First-principles data

r2SCAN+rVV10 run on BaSe2 (I4/mcm) finished: magnetic moment = 0.00 μB per atom